Computed values

Task: estimate the r²SCAN+rVV10 result for one Ar atom in densified amorphous SiO2 (at one cell's lowest site, centred 2.43 Å from the nearest atom of the undisturbed glass, closest contact Ar to O 2.75 Å, at rest) (remark: the glass is a bond-switching model).
Answer: Ar Bader charge 0.00 e, maximum displacement magnitude among the glass matrix atoms 0.33 Å and glass strain energy 0.16 eV